Calculated properties

| formula | symmetry | theory | result |
|---|---|---|---|
| Sc6As2P3Se | C2/m | DFT-r2SCAN | ρ × λ (worst axis) 38.8 ×10⁻¹⁶ Ω m² |
| MnPtAuZn | I-4m2 | DFT-r2SCAN | ρ × λ (worst axis) 36.4 ×10⁻¹⁶ Ω m² |
| MoNi₄Pt₃ | Immm | DFT-r2SCAN | ρ × λ (worst axis) 13.7 ×10⁻¹⁶ Ω m²; transport spin polarisation 15 % |
| Ca₂Pd₃Au₃ | Pmmm | DFT-r2SCAN | ρ × λ (worst axis) 25.3 ×10⁻¹⁶ Ω m² |
| Pt14AuIn | Amm2 | DFT-r2SCAN | ρ × λ (worst axis) 16.8 ×10⁻¹⁶ Ω m² |
| MnRh₄Ge₂ | R3̄m | DFT-r2SCAN | ρ × λ (worst axis) 39.5 ×10⁻¹⁶ Ω m² |
| Y3Mg9Ag2 | Immm | DFT-r2SCAN | ρ × λ (worst axis) 20.7 ×10⁻¹⁶ Ω m² |
| TaPd₆Cu | P4/mmm | DFT-r2SCAN | ρ × λ (worst axis) 13.8 ×10⁻¹⁶ Ω m² |